First-principles data

the aqueous cleavage of the Si-H bond of Si(OSiH3)2(SiH3)-H (a cluster model of silicon's native oxide) by OH⁻, 3 further explicit waters, etchant at 1 mol/L, associative path; ωB97M-V/C-PCM//B3LYP-D4 (remark: this method missed its lab check; the change with temperature is unreliable); log10 of the Eyring rate constant per bond (s⁻¹) at 80 °C and 1 M etchant 5.1
MoCp(CO)2(NO) adsorbed on Mo(110) precovered with 9.1 NH per nm², 1.75 nm² cell; rev-vdW-DF2; d_min(Mo_ads-Mo_surf) 2.76 angstrom; shortest interfacial C–Mo bond, adsorbate C to surface Mo 2.13 angstrom; shortest interfacial O–Mo bond, adsorbate O to surface Mo 2.11 angstrom; shortest interfacial N–Mo bond, adsorbate N to surface Mo 2.08 angstrom; maximum Mo-C bond length within the adsorbate 2.38 angstrom; max. C-C bond length (adsorbate) 1.43 angstrom
amorphous HfO2, reaction Hf-O + H2 → Hf-H + H-O of one molecule with one Hf-O bond, at one 1.91 Å bond picked for a low product, with the attacked Hf bonded to 6 O, and the leaving O to 2 Hf at an angle of 140° to the bond; r2SCAN+rVV10 (remark: this method missed its lab check on reaction energies; a learned potential made the glass; the search is unsure in glasses with a metal; the attacked bond doesn't fully break); G(products) − G(reactants) at 25 °C with each gas at 1 bar 0.69 eV; G(products) − G(reactants) at 400 °C with each gas at 1 bar 1.22 eV; G(products) − G(reactants) at 900 °C with each gas at 1 bar 1.94 eV
graphene-adsorbed HF (free-standing sheet, no substrate), adsorbed without dissociation, 0.77/nm²; r2SCAN+rVV10; minimum nonbonded H(ads)···C(surf) distance 2.17 angstrom; largest change in fluorine-hydrogen bond length on adsorption 0.006 angstrom
θ-alumina (C2/m), N_{O}–V_{Al}, minimum-energy configuration at every charge state; DD-r2SCAN (remark: the supercell may bias an open shell's anisotropy; not checked against measurements); formation energy shift per percent of tensile biaxial (001) strain, q = -2, at EF = EV 155 meV/%; strain derivative of the defect formation energy under uniaxial tension along [100], charge state -2, Fermi level at the VBM -43 meV/%
amorphous indium gallium zinc oxide with an atomic ratio of In:Ga:Zn = 1:1:4, H atom (neighbours Ga at 1.71 Å (which has 3 O), Zn at 1.74 Å (3 O); nearest O at 2.79 and 2.91 Å) at an O vacancy holding one H (charge +1; as H on metal; the missing O was bonded to 1 Ga and 2 Zn; nearest metals Zn at 1.9 Å, Ga at 1.9 Å, Zn at 2.3 Å, Zn at 3.5 Å and In at 3.6 Å); LAK on r2SCAN geometries (remark: such values missed their lab check, which had only other elements; a learned potential made the glass); ²H quadrupolar coupling constant (C_Q) 0.051 MHz; quadrupole asymmetry parameter η 0.72
rhombohedral indium gallium zinc oxide (R3m), H_{O} defect, ordered model, O site coordinated by 1 Ga and 3 Zn, charge state +1; r2SCAN meta-GGA; H off-site displacement Δr 0.39 angstrom
Ga,Ta-codoped polar orthorhombic HfO2 (Pca2₁) with 12.5% Ga and 12.5% Ta on the cation sites, unstressed, one Hf24Ga4Ta4O64 SQS, +P to −P along the lowest unconstrained path located, 32 f.u. switched; r2SCAN+rVV10 (remark: not checked against measurements; the saddle is unconfirmed); energy barrier to polarisation reversal, ΔEb 13.5 meV per formula unit
alpha-quartz SiO2 (P3221), Sn on Si's site next to a vacancy of O, net spin 0 μB at charge +2 and 1 μB at charge +1; HISS (remark: it has rearranged away from the named sites; one charge is never the lowest (negative U); an unsure charge correction; such values missed their lab check); energy released on relaxing charge state +2 from the equilibrium geometry of charge state +1 to its own 2.17 eV; energy released on relaxing charge state +1 from the equilibrium geometry of charge state +2 to its own 3.27 eV
Ru self-diffusion in bulk Ru; RPBE (remark: the same calculation in r2SCAN missed its lab check); Evf of Ru 2.72 eV; energy of formation of a Ru self-interstitial 8.13 eV
the reaction CH3N(C)CCHN(CH2)CH2* → CH2N(CH2)CHC* + CH3NC* on Ni-terminated δ-Ni2Si(100) (axes b < a < c); rev-vdW-DF2 (remark: this method missed its lab check); ETS − EIS, with the adsorbed reactant as initial state 1.02 eV
the gas-phase reaction MoOCl4 → MoOCl3 + Cl; CCSD(T)//PBE0-D3(BJ); bond strength as the dissociation enthalpy at T = 298 K 191.9 kJ mol⁻¹
gas-phase reaction Bi(vinyl)Cl2 → BiCl2 + vinyl; PBE0-D3(BJ); length of the Bi-C bond to the dissociating ligand before dissociation 2.219 angstrom; sum of Wiberg-Mayer bond orders to the leaving ligand 0.91; relaxed bond force constant k_relaxed for the bond that dissociates 194 N/m; sum of Bader atomic charges over the leaving ligand in the reactant -0.29 e; electronic dissociation energy to unrelaxed fragments 270 kJ mol⁻¹
gaseous RhCl, name: rhodium monochloride; CCSD(T)//ωB97X-D3(BJ) (remark: not checked against measurements); vertical IP 9.07 eV; adiabatic ionization energy (AIE) 8.95 eV; vertical electron affinity (VEA) 1.51 eV; adiabatic electron affinity (AEA) 1.58 eV; vertical photodetachment energy of the anion 1.60 eV
gaseous GaCl2(OSiMe3), name: dichloro(trimethylsiloxo)gallium; B2GP-PLYP-D3(BJ)//ωB97X-D3(BJ) (remark: not checked against measurements); vertical IP 10.32 eV; adiabatic ionization energy (AIE) 9.28 eV; vertical electron affinity (VEA) 0.18 eV; adiabatic electron affinity (AEA) 1.62 eV; vertical photodetachment energy of the anion 3.15 eV
wurtzite GaN with Zr on 12.5% of the cation sites and compensating vacancies on 4.17% of the cation sites, stress-free, one quasi-random Ga40Zr6N48 cell; DFT (PBEsol) (remark: not checked against measurements); kt^2 5.9 %
Sr2TiO4:Ba (Ruddlesden-Popper structure, 4 Ba in place of Sr per 4 f.u.), lowest arrangement found, stress-free, space group P4/nmm, the ideal Ruddlesden-Popper cell's axes a ≤ b; DFT-LDA (remark: not checked against measurements); unit-cell edge length a 3.892 angstrom; unit-cell edge length b 3.892 angstrom; lattice parameter c 12.738 angstrom; V_cell/Z 96.47 Å3; average bond angle at the anions bridging octahedra 179.9 deg
bixbyite In2O3 (Ia-3), interstitial Zn, charge +2; DFT (PBEsol); smallest eigenvalue of the on-site force-constant matrix of Zn 8.0 eV/Å²; intermediate principal on-site spring constant k_mid of zinc 8.0 eV/Å²; on-site spring constant k_max of zinc in the direction of greatest stiffness 9.1 eV/Å²
aqueous-phase process H3PO4 + SiBr(SiH3)3 → HBr + Si(SiH3)3(OP(O)(OH)2), pure water as a continuum only, non-dissociated solutes at 1 mol/L; PBE0-D3(BJ)/SMD//B3LYP-D4 (remark: checked against only a few measurements); free energy of reaction ΔGr (T = 25 °C) 34.2 kJ mol⁻¹
orthorhombic nickel monosilicide (Pnma), O atoms randomly occupying interstitial sites, c = 12.0/100 per lattice site; r2SCAN on PBEsol geometries (remark: a cell changed shape, which a film might not allow; not fully relaxed); Fermi-level DOS per atom 0.32 states/(eV atom)
vacancy-compensated Be-doped Pca2₁ Hf0.5Zr0.5O2, Be on 3.12% of cation sites and vacancies on 1.56% of O sites, biaxially strained (0%) (111) film, one Zr16Hf15BeO63 special quasi-random supercell, monodomain state, direction 1 the long axis and direction 3 the polar axis, with P measured from fluorite; r2SCAN meta-GGA (remark: not checked against measurements); second-order elastic constant C44 85 GPa; second-order elastic constant C55 76 GPa; second-order elastic constant C66 112 GPa
peroxy linkage formed by self-trapped holes (charge state +2) in an amorphous oxide of Ga and Zn in the atomic ratio 2:1, on atoms within a few Å of an O site at the VBM, initially bonded to Ga (1.82 Å), Zn (1.90 Å) and Zn (1.94 Å); r2SCAN meta-GGA (remark: a learned potential made the glass; not checked against measurements, and a related check on crystals missed; one site in one model); Ec − ε(0/2+) 2.01 eV; ε(0/2+) − Ev 0.03 eV
otherwise bare Si(001)-(2×1) strained +3.0% in plane, reaction Cl* + H* → HCl(g) (recombinative desorption) at neighbouring atoms of two dimers in one row (Si-Cl and Si-H), 2.51 nm² slab cell; HSE06-D3(BJ)//r2SCAN+rVV10 (remark: r2SCAN+rVV10 missed its lab check on barriers; a bare dimer is flat rather than buckled in some state; a lower path may exist; on this stretched face a flat dimer may be lower; the saddle may be that of another motion); activation energy barrier (Ea) 2.42 eV; reverse barrier height with respect to the products in their adsorbed state 0.03 eV; energetic span δE, max(Ej − Ei) with state j after state i, desorption included 2.81 eV
β-gallium oxide (C2/m), Ni_{Ga} defect, charge 0, spin 1/2, on the Ga site with 6 O at a mean 2.00 Å, about C1 symmetry, nucleus: Ni with 6 O at 1.89 to 2.12 Å, part of the defect and with the most spin; DD-PBE0 on HSE06 geometries (remark: not checked against measurements); nuclear quadrupole coupling constant e²qQ/h of ⁶¹Ni -48.7 MHz
adsorbate-free Rh(111), S atom (bonded to 3 Rh of the surface) of reacted COS (split into CO (on Rh) and S (on Rh)), adsorption density 1.01 nm⁻²; r2SCAN+rVV10 (remark: other products may be lower); shortest S–Rh bond length to the surface 2.24 angstrom; maximum S–Rh bond distance to the substrate 2.25 angstrom; Δz above the uppermost heavy atom of the adsorbate-free surface 1.7 angstrom
adsorbate-free Ir(111), O atom (bonded to 2 H, and to Ir of the surface) of intact adsorbed H2O, adsorption density 0.98 nm⁻²; PBEsol ΔSCF on r2SCAN+rVV10 geometries; oxygen 1s electron binding energy below the Fermi level after calibration against a single experimental peak 533.04 eV
gas-phase reaction Al(nBu)Cl2 → AlCl2 + nBu; CCSD(T)//PBE0-D3(BJ) (remark: not checked against measurements); bond strength as the dissociation enthalpy at T = 298 K 335.4 kJ mol⁻¹
clean GaN (11-20), reaction In (adatom) + Ga (top layer) → In (top layer) + Ga (adatom) (an adatom's exchange into the top layer), 1.14 nm² slab cell; HSE06-D3(BJ)//r2SCAN+rVV10 (remark: not checked against measurements; its electronic state is in doubt); activation energy barrier (Ea) 2.32 eV; backward reaction barrier 0.98 eV
amorphous SiO2 (OH/Si = 1/6, modeled as Si36O75H6), reaction Si-O + HCl → Si-Cl + H-O of one molecule with one Si-O bond, one site picked for a low-lying product, d(Si–O) = 1.61 Å, ∠Si–O–Si = 141°, attacked Si bound to 4 O, leaving O to 2 Si; r2SCAN+rVV10 (remark: not checked against measurements; the glass is a bond-switching model); initial-state energy (molecule next to the bond) referenced to the free gas and the bare glass -0.23 eV
orthorhombic titanium disilicide (Fddd), Si-rich by 0.2 at.%, a < b < c; r2SCAN + transition-state theory with r2SCAN vibrations (remark: this method missed its lab check on diffusion in compounds; leaves out a mechanism that could be faster; a lower path may exist); activation energy for net-transport (not tracer) diffusion of Si along the a axis at 300 °C 1.31 eV; log10 of the mass-transport (non-tracer) diffusion coefficient of Si along the a axis in cm²/s at 100 °C -20.9; log10 of the mass-transport (non-tracer) diffusion coefficient of Si along the a axis in cm²/s at 300 °C -14.8; log10 of the mass-transport (non-tracer) diffusion coefficient of Si along the a axis in cm²/s at 400 °C -13.1; pre-exponential term D0 of Si diffusion along [100] (net transport, not tracer) 0.0005 cm²/s; activation volume of the non-tracer, net-transport diffusivity of Si in the [100] direction 0.29 atomic volumes
amorphous In-Ga oxide (In:Ga = 1:5), In atom (neighbours O at 2.09, 2.10, 2.11, 2.18 and 2.24 Å; nearest metal Ga at 3.19 Å; 4.28 Å from the defect) at an O vacancy (charge +1; the missing O was bonded to 1 In and 3 Ga; nearest metals Ga at 1.9 Å, Ga at 2.2 Å, Ga at 2.3 Å, In at 2.5 Å and Ga at 3.4 Å); HSE06 on r2SCAN geometries (remark: a learned potential made the glass; this form is never the stable one in HSE06); integrated s spin density within the atom's PAW sphere 0.004 electrons; p spin population ρp inside the atom's PAW sphere 0.002 electrons; d-orbital spin population in the atom's PAW sphere 0.000 electrons
Ni(CH3N(CH2)CH2CH2N(CH3)CH3)Cl2* on Al–Ni-terminated NiAl(110); optB88-vdW//rev-vdW-DF2 (remark: the same calculation in rev-vdW-DF2 missed its lab check; some starts fell apart, so it may be short-lived); ΔE_form, energy zero set by solid Ni and CH4, NH3, HCl and H2 gases 3.24 eV